Simulation summary

According to PBEsol, PdCo$_{2}$Fe$_{2}$Ni$_{2}$ (Cm) (R3m-type order, 0% pairs of dissimilar atoms) has a density of 9.442 g/cm³ and a mean distance to the nearest neighbour of 2.464 Å.
At the HSE06 level, Pd$_{6}$LaAs (P4/mmm) shows a calculated band gap of 0.00 eV.
According to rVV10, FeSnH (Pmma) (remark: without LO-TO splitting) has a highest zone-center phonon of 1197 cm-1.
According to TASK, Al6Se5S (P3m1) (at 2 GPa) (remark: doubtful) has an electron effective mass of 0.48 m_e.
At the r2SCAN level, PtFr$_{2}$F$_{5}$ (P4/mmm) shows a formation energy of -2.28 eV/atom.
According to HSE06, Cu$_{4}$PdAg$_{3}$Hf$_{4}$ (Cmmm) has a calculated band gap of 0.00 eV.
According to TASK, Be$_{3}$Pb$_{3}$S$_{2}$Se$_{4}$ (Cm) (-1.5% strain applied along the [010] axis) has a calculated band gap of 2.06 eV.
At the PBEsol level, ordered IrRh$_{2}$Al$_{1.5}$Ga$_{1.5}$ (Pmmm) (+1.6% strain applied along the [100] axis) (remark: doubtful: the average over energy may be far from the value at the Fermi level itself, and can even change the other way) shows a density of states within about 0.4 eV of the Fermi level of 0.352 states/eV per atom.
According to HSE06, a nanosheet of GeSbGaTe$_{4}$ has a calculated smallest direct gap of 0.791 eV.
At the r2SCAN level, Sr2AlNbO6 (Fm-3m) (+3.6% uniaxial strain along [111]) shows an electron effective mass of 0.96 m_e.
According to PBEsol, AgCNSe (Pnnm) (at the lattice parameters of AgCNS) has an onset of strong absorption (10 per μm) of 2.881 eV, a reflectance at 589 nm of 20.20 %, a refractive index at 589 nm of 2.633, an extinction coefficient at 589 nm of 0.020, a refractive index at 193 nm of 1.918 and an extinction coefficient at 193 nm of 1.060.
According to r2SCAN, Cu2Hf3Si4 (C2/m) has a density of states within about 0.2 eV of the Fermi level of 0.219 states/eV per atom.
At the r2SCAN level, SnNiLa (P-62m) shows a density of states within about 0.2 eV of the Fermi level of 0.311 states/eV per atom.
According to LAK, Ta$_{2}$O$_{5}$ (ditantalum pentoxide) (C2/m) has a hole mass (harmonic mean over directions) of 1.325 m_e.
At the BLYP level, RhAuO$_{2}$ (R-3m) (remark: doubtful) shows a calculated smallest direct gap of 0.927 eV.
According to MACE-MPA-0 (machine-learned potential), PdFe$_{3}$Te$_{8}$ (C2/m) has a volume of 24.9 Å³/atom.
At the r²SCAN+D3(BJ) level, C$_{10}$H$_{6}$Tl$_{2}$F$_{4}$N$_{4}$ (C2/m) (at 1 GPa) shows a lowest optical phonon at the zone centre (negative if imaginary) of 20.20 cm⁻¹.
According to r2SCAN, Li$_{3}$Ag$_{5}$ (P4/mmm) (biaxially strained by +1% in the (110) plane) has a lattice constant a of 2.893 Å, a lattice constant c of 16.90 Å, a density of 6.577 g/cm³, a mean distance to the nearest neighbour of 2.829 Å, a shortest distance from Ag to its first shell of neighbours of 2.764 Å and a longest distance from Ag to its first shell of neighbours of 2.936 Å.
According to HSE06, In$_{5}$C$_{3}$As (P6$_{3}$mc) (remark: doubtful: it includes the strain energy of another functional's geometry) has a formation energy of 0.77 eV/atom.
According to r²SCAN+D3(BJ), C2H6Hg (P21/c) (at 0.5 GPa) (remark: doubtful) has a hole mass (harmonic mean over directions) of 1.979 m_e.
According to PBEsol, Pt$_{5}$Eu (P6/mmm) (remark: doubtful: the average over energy may be far from the value at the Fermi level itself, and can even change the other way) has a density of states within about 0.2 eV of the Fermi level of 2.030 states/eV per atom.
According to PBEsol, MoSi$_{4}$C$_{5}$ (R3m) (biaxially strained by -1% in the (0001) plane) has a volume of 10.6 Å³/atom.
According to PBEsol, CrRbS$_{2}$ (C2/c) (at the lattice parameters of RbCrSe$_{2}$) has a largest spin moment on one atom of 1.507 μB.
According to HISS+SOC, SnGaYSi (P4/mmm) has a calculated band gap of 0.00 eV.
At the RPA@r²SCAN level, D03 SnNi$_{3}$ (remark: doubtful: it includes the strain energy of another functional's geometry) shows a formation energy of -0.19 eV/atom. When SnNi3 (LT, P63/mmc) is measured, the formation enthalpy is -93.8 kJ/mol (298 K).
According to HSE06, SnPb$_{4}$S$_{5}$ (R-3m) ([11-20]–[1-100] shear strain: +6.75%) has a calculated smallest direct gap of 0.494 eV.
At the PBEsol level, CoMnYGe$_{2}$ (I-4m2) shows a density of states within about 0.2 eV of the Fermi level of 0.969 states/eV per atom, a spin polarisation near the Fermi level of -40.87 % and a largest spin moment on one atom of 2.316 μB.
According to PBEsol, HfNbCoGe2 (C2/m) (-1% biaxial strain in the (001) plane) has a density of states within about 0.2 eV of the Fermi level of 0.521 states/eV per atom, an energy relative to the unstrained cell of 2.996 meV/atom and a mean in-plane stress, positive in tension of -3.085 GPa.
At the MACE-MPA-0 (machine-learned potential) level, Mg2Ti2Ir2InAl (P-4m2) shows a volume of 16.1 Å³/atom.
At the SOGGA11 level, InBSb$_{2}$ (P3m1) shows a calculated band gap of 0.00 eV.
At the PBEsol level, Ni$_{3}$TiGe$_{2}$ (P6$_{3}$/mmc) shows a density of states within about 0.4 eV of the Fermi level of 0.706 states/eV per atom.
At the HSE06+D3(BJ) level, ZrPtSe3Te (Cm) (at 0.5 GPa) shows a density of states within about 0.2 eV of the Fermi level of 0.081 states/eV per atom.